elemental silicon in Fd-3m, cubic, As dopant on the Si lattice site at the positive (interstitial) Frank partial, Burgers vector 1/3⟨111⟩, line along ⟨110⟩, fault plane (111), core structure: 5/7 ring, with every atom fourfold, one defect per 15.4 Å of line by r2SCAN meta-GGA (remark: this method missed its lab check) -> Eb to the dislocation (Eb > 0 attractive), EF − E_VBM = 0.16 eV 0.32 eV, Eb to the dislocation (Eb > 0 attractive), EF − E_VBM = 0.42 eV 0.32 eV
wolfram in Im-3m, cubic, Cl_i at the 71° mixed 1/2⟨111⟩ dislocation, Burgers vector 1/2⟨111⟩, line along ⟨111⟩, glide plane (110), one defect per 8.2 Å of line by DFT (PBEsol) (remark: the same calculation in r2SCAN missed its lab check) -> Eb to the dislocation, positive if attractive 6.14 eV
molybdenum in Im-3m, cubic, Bi_Mo at the 1/2⟨111⟩ screw dislocation, Burgers vector 1/2⟨111⟩, line along ⟨111⟩, one defect per 8.1 Å of line by DFT (PBEsol) (remark: the same calculation in r2SCAN missed its lab check in other metals) -> Eb to the dislocation, positive if attractive 0.85 eV
gallium mononitride in P63mc, hexagonal, Si substituting for Ga at a c-type threading screw dislocation (TSD), Burgers vector [0001], line along [0001], lowest core structure found, one defect per 10.4 Å of line by r2SCAN meta-GGA (remark: this method missed its lab check in Si) -> binding energy to the dislocation in charge state +1 (positive = attractive) 0.47 eV
SiC in P63mc, N on C's site at the C core of the basal 90° Shockley partial, 4H polytype, Burgers vector 1/3⟨1-100⟩, line along ⟨11-20⟩, glide plane (0001), core structure: glide set, with the double-period reconstruction, one defect per 12.3 Å of line by HSE06 on r2SCAN geometries (remark: the same calculation in r2SCAN missed its lab check in Si) -> binding energy to the dislocation in charge state +1 (positive = attractive) 0.55 eV
Ge in Fd-3m, interstitial F at the 30° Shockley partial, Burgers vector 1/6⟨112⟩, line along ⟨110⟩, glide plane (111), core structure: glide set, with its core atoms paired along the line, one defect per 16.1 Å of line by HSE06 on r2SCAN geometries (remark: the same calculation in r2SCAN missed its lab check in Si; an electronic state is unsure) -> Eb to the dislocation (Eb > 0 attractive), EF − E_VBM = 0.11 eV 0.75 eV, Eb to the dislocation (Eb > 0 attractive), EF − E_VBM = 0.61 eV 0.74 eV
gallium monoarsenide in F-43m, cubic, arsenic vacancy in the gallium core of the 90° Shockley partial, Burgers vector 1/6⟨112⟩, line along ⟨110⟩, glide plane (111), core structure: glide set, with the double-period reconstruction, one defect per 16.0 Å of line by r2SCAN meta-GGA (remark: this method missed its lab check in Si) -> binding energy to the dislocation in charge state 0 (positive = attractive) 1.56 eV
elemental tantalum in Im-3m, cubic, interstitial carbon atom at the 1/2⟨111⟩ edge dislocation, Burgers vector 1/2⟨111⟩, line along ⟨112⟩, glide plane (110), one defect per 8.0 Å of line by r2SCAN on PBEsol geometries (remark: this method missed its lab check) -> Eb to the dislocation, positive if attractive 0.45 eV